First-principles data

An O atom (neighbours Zn at 2.05 Å (which has 4 O), In at 2.13 Å (5 O), In at 2.18 Å (5 O), In at 2.27 Å (4 O); 2.99 Å from the defect) at an O vacancy (charge +1; the missing O was bonded to 3 In; nearest metals In at 2.1 Å, In at 2.2 Å, In at 2.3 Å, Zn at 2.9 Å and Ga at 3.4 Å) in a-InGaZnO4 cooled at a rate of 3 × 10¹² K/s was studied in LAK on r2SCAN geometries (remark: not checked against measurements; a learned potential made the glass; this form is never the stable one in HSE06), where its ¹⁷O isotropic hyperfine coupling constant equals -118 MHz, its principal ¹⁷O HFCC (smallest in magnitude) equals -106 MHz, its intermediate-magnitude principal value of the ¹⁷O hyperfine tensor equals -106 MHz and its largest-magnitude ¹⁷O A-tensor principal component equals -142 MHz.